Compound, Case, Functional, Remark, Gallium-71 quadrupolar coupling C_Q [MHz]
a-InGaZnO4 obtained at a quenching rate of 270 K ps⁻¹, "Ga atom (bonded to 4 O at 1.84 to 1.89 Å) (the higher in coupling of 2 such), non-defective cell, melt-quench realization 1", HSE06 on r2SCAN geometries, such values missed their lab check; a learned potential made the glass, 14.3